crystal & functional & remark & result \\
\hline
amorphous Al71Hf29 oxynitride with 6% N & r2SCAN+rVV10 & a learned potential made the glass & density 5.529 g/cm³; Young's modulus 154.530 GPa; mean coordination of the cations 5.143; mean bond length 1.927 Å; formation energy -3.238 eV/atom \\
a-Zr$_{0.69}$Fe$_{0.25}$Nb$_{0.06}$ & r²SCAN & a learned potential made the glass & density 6.869 g/cm³; mean coordination 12.387; mean bond length 3.049 Å; formation energy 0.112 eV/atom \\